GaAl$_3$As$_2$PSb [Cm] by GFN1-xTB (tight binding) => polycrystalline longitudinal elastic wave velocity v$_l$ 4.816 km/s, polycrystalline transverse sound velocity 2.543 km/s, elastic-constant Debye temperature T$_D$ 298.0 K
hafnium palladium telluride HfPdTe$_4$ [P-3m1] by DFT-PBEsol => polycrystalline longitudinal elastic wave velocity v$_l$ 2.941 km/s, polycrystalline transverse sound velocity 1.698 km/s, elastic-constant Debye temperature T$_D$ 187.9 K
cadmium magnesium zinc telluride Cd$_2$MgZn$_3$Te$_6$ [P1] by DFT-PBEsol => polycrystalline longitudinal elastic wave velocity v$_l$ 3.524 km/s, polycrystalline transverse sound velocity 1.795 km/s, elastic-constant Debye temperature T$_D$ 191.1 K
intermetallic Sc$_2$RuAl [Fm-3m] by PET-OMAD-S (machine-learned potential) => polycrystalline longitudinal elastic wave velocity v$_l$ 5.593 km/s, polycrystalline transverse sound velocity 2.710 km/s, elastic-constant Debye temperature T$_D$ 351.2 K
intermetallic Rh$_2$Ni$_2$Mg$_3$In [Fmmm] by DFT-PBEsol => polycrystalline longitudinal elastic wave velocity v$_l$ 5.465 km/s, polycrystalline transverse sound velocity 3.057 km/s, elastic-constant Debye temperature T$_D$ 415.6 K
intermetallic WMnFeAl [F-43m] by hybrid DFT (HSE06) => polycrystalline longitudinal elastic wave velocity v$_l$ 6.907 km/s, polycrystalline transverse sound velocity 4.130 km/s, elastic-constant Debye temperature T$_D$ 592.0 K
intermetallic Ca$_3$Ag$_2$ [Immm] by DFT-PBEsol => polycrystalline longitudinal elastic wave velocity v$_l$ 3.612 km/s, polycrystalline transverse sound velocity 1.843 km/s, elastic-constant Debye temperature T$_D$ 202.5 K
intermetallic TiRu$_7$ [Fm-3m] by GFN1-xTB (tight binding) => polycrystalline longitudinal elastic wave velocity v$_l$ 5.781 km/s, polycrystalline transverse sound velocity 3.451 km/s, elastic-constant Debye temperature T$_D$ 469.6 K
ZrSnPt6 [Fm-3m] by DFT (r2SCAN) => polycrystalline longitudinal elastic wave velocity v$_l$ 4.447 km/s, polycrystalline transverse sound velocity 2.214 km/s, elastic-constant Debye temperature T$_D$ 291.5 K
zinc tin oxide Zn$_6$SnO$_8$ [Fm-3m] by PET-OMAD-S (machine-learned potential) => polycrystalline longitudinal elastic wave velocity v$_l$ 5.778 km/s, polycrystalline transverse sound velocity 2.878 km/s, elastic-constant Debye temperature T$_D$ 437.1 K
Al2 As2 Ga1 In1 Sb2 [Cm] by PET-OMat-S (machine-learned potential) => polycrystalline longitudinal elastic wave velocity v$_l$ 4.403 km/s, polycrystalline transverse sound velocity 2.512 km/s, elastic-constant Debye temperature T$_D$ 272.8 K
intermetallic Zr$_4$ZnAg$_3$In$_4$ [Imm2] by DFT-PBEsol => polycrystalline longitudinal elastic wave velocity v$_l$ 4.640 km/s, polycrystalline transverse sound velocity 2.560 km/s, elastic-constant Debye temperature T$_D$ 314.6 K